Simulation summary

[DFT (PBEsol)] Rb2ZnTe2 (Ibam), Se substituting for Te, 1 in 12: substitutional energy = -0.4 eV
[DFT (LDA)] In4Ga3AlN8 (Cmm2), Si substituting for In (site 3 of 3), 1 in 8 (remark: doubtful: it includes the strain energy of another functional's geometry): substitutional energy = -1.7 eV
[DFT (LDA)] indium gallium aluminum nitride (InGaAl3N5) (Cm), O_{N} (next to 2 Al, 1 Ga and 1 In), sublattice concentration 1/15 (remark: doubtful: it includes the strain energy of another functional's geometry): substitutional energy = -1.0 eV
[MACE-MPA-0+D3(BJ) (machine-learned potential)] bismuth platinate pyrochlore, As_{Bi}, sublattice concentration 1/8: substitutional energy = 0.9 eV
[vdW-DF2] Ga7AlTe3Se5 (P3m1), Br_{Se} (site 2 of 5), sublattice concentration 1/15 (remark: doubtful: it includes the strain energy of another functional's geometry): substitutional energy = 1.2 eV
[MACE-MPA-0 (machine-learned potential)] Mg2RhSn intermetallic (P63/mmc), Ni_{Rh}, sublattice concentration 1/8: substitutional energy = 0.9 eV
[rMS-RPBEl] FePd3 intermetallic (P63/mmc), Co_{Fe}, sublattice concentration 1/6 (remark: doubtful: it includes the strain energy of another functional's geometry): substitutional energy = 0.6 eV
[DFT (r2SCAN)] PtNiCu2 intermetallic (I4/mmm), Rh_{Ni}, sublattice concentration 1/8 (remark: doubtful: the cells may be in different spin or electronic states, so their differences needn't come from the stated change): substitutional energy = 0.3 eV
[hybrid DFT (HSE06)] Mg2YAu2 intermetallic (I4/mmm), Ag_{Au}, sublattice concentration 1/10: substitutional energy = 1.1 eV
[DFT (PBEsol)] barium zirconium iron oxide (Ba2ZrFeO6) (Fm-3m), Rb_{Ba}, sublattice concentration 1/6: substitutional energy = 3.6 eV
[DFT (PBEsol)] HfZr4TiN6 (Pm), B substituting for N (next to 2 Ti and 4 Zr), 1 in 12: substitutional energy = 2.5 eV
[r2SCAN+D3(BJ)-ATM] M-type lutetium tantalate, Ir_{Lu}, sublattice concentration 1/4: substitutional energy = 10.6 eV
[DFT (LDA)] Ge8SSe3Te4 (Pm), P_{Te} (site 4 of 4), sublattice concentration 1/8 (remark: doubtful: it includes the strain energy of another functional's geometry): substitutional energy = 0.5 eV
[DFT (r2SCAN)] GeSi11 (R3), N_{Ge}, sublattice concentration 1/4: substitutional energy = 1.4 eV
[MACE-MPA-0 (machine-learned potential)] wurtzite MgSe (P63mc), I substituting for Se, 1 in 36: substitutional energy = 1.0 eV
[DFT (LDA)] SiN2 (Pa-3), Cd_{Si}, sublattice concentration 1/16 (remark: doubtful: it includes the strain energy of another functional's geometry): substitutional energy = 8.4 eV